Simulation summary

Formula & Space group & System & Theory & Bader atomic charge at a single S site (distance to defect centre: 4.0 Å) [e] & S Bader charge (mean of 2 atoms, 4.1 Å from defect centre) [e] & Mo Bader charge (mean of 2 atoms, 4.1 Å from defect centre) [e] \\
\hline
2H-MoS$_2$ & P6$_3$/mmc & Nb$_\text{Mo}$–P$_\text{S}$ center, 2H polytype, experimental lattice constants, charge state 0 & r²SCAN & -0.64 & -0.63 & 1.24 \\